Simulation summary

Calculations on TiTaW<sub>2</sub> (P4mm, No. 99) with MACE-MPA-0 (machine-learned potential) yield an elastic constant C44 of 59.65 GPa, a Poisson's ratio (Hill average) of 0.326, a longitudinal speed of sound in a polycrystal of 4.395 km/s, a transverse speed of sound in a polycrystal of 2.235 km/s and an elastic Debye temperature of 291.4 K.
Calculations on zincblende beryllium selenide (F-43m, No. 216) with DFT-PBEsol yield an elastic constant C44 of 66.97 GPa, a Poisson's ratio (Hill average) of 0.225, a longitudinal speed of sound in a polycrystal of 5.916 km/s, a transverse speed of sound in a polycrystal of 3.526 km/s and an elastic Debye temperature of 452.6 K.